Computed values

With PBEsol on r²SCAN+rVV10 geometries, we obtain for a free-standing (001) slab of monoclinic (P21/c) ZrO2 with 6 cation layers (2 × 1 lateral supercell, no passivation, Mg_Zr ×1 and V_O ×1 per 54 Å² cell, dopants in the outermost cation plane) (remark: the same calculation in r2SCAN+rVV10 missed its lab check; the doped film is only metastable with the dopants in the middle) a segregation energy relative to the film centre, negative if favourable of -1.253 eV per Mg.